1. AuRhO2 [P63/mmc], neutral Au_{i} center, cell size N_atoms = 32: r²SCAN theoretical energy of the lowest unoccupied state relative to the highest occupied state 0.000 eV
2. AgGaTe2 [I-42d]: LDA theoretical energy of the lowest unoccupied state relative to the highest occupied state 0.155 eV, theoretical maximum bandgap in the neighbourhood of the Fermi energy 0.205 eV [experiment: band gap = 1.32 eV (chalcopyrite, 300 K)]
3. Al3PAsSb [P3m1], neutral V_{As} center (site 2 of 2), cell size N_atoms = 48: GGA-PBEsol theoretical energy of the lowest unoccupied state relative to the highest occupied state 0.000 eV
4. Ca2CrNbO6 [P21/c], neutral V_{Nb} center, cell size N_atoms = 40: r²SCAN (remark: not the ground state) theoretical energy of the lowest unoccupied state relative to the highest occupied state 0.143 eV